{"compound": "BaPtTe6", "space_group": "P-1", "method": "MS0", "formation energy from the elements [eV per atom]": -0.50}
{"compound": "In₃Al₂SbSe₆", "space_group": "No. 12", "method": "PET-MAD-S 1.6 (machine-learned potential)", "formation energy from the elements [eV per atom]": -0.57}
{"compound": "Cd₂Pb₂STe₃", "space_group": "No. 156", "method": "AM05", "remark": "doubtful: it includes the strain energy of another functional's geometry", "formation energy from the elements [eV per atom]": -0.32}
{"compound": "PdAuIn4", "space_group": "P4/mmm", "method": "mBEEF", "formation energy from the elements [eV per atom]": -0.46}
{"compound": "LiNaGa₂S₄", "space_group": "No. 82", "method": "r²SCAN", "formation energy from the elements [eV per atom]": -1.16}
{"compound": "NiAlF₆", "space_group": "No. 12", "method": "r²SCAN+rVV10", "formation energy from the elements [eV per atom]": -2.83}
{"compound": "Zr₄NiSn", "space_group": "No. 97", "method": "HSE", "remark": "doubtful: it includes the strain energy of another functional's geometry", "formation energy from the elements [eV per atom]": -0.32}
{"compound": "SrPbO₂", "space_group": "No. 59", "method": "GGA-PBEsol", "formation energy from the elements [eV per atom]": -1.86}
{"compound": "ScInAlN₃", "space_group": "No. 156", "method": "GGA-PBEsol", "formation energy from the elements [eV per atom]": -1.01}
{"compound": "Ba₂Ra₄As₃I₃", "space_group": "No. 2", "method": "HSE", "formation energy from the elements [eV per atom]": -1.62}
{"compound": "InAl₂P₂Sb", "space_group": "No. 8", "method": "r²SCAN", "formation energy from the elements [eV per atom]": -0.45}
{"compound": "TlHgRhI₆", "space_group": "No. 149", "method": "r²SCAN+D3(BJ)-ATM+SOC", "formation energy from the elements [eV per atom]": -0.59}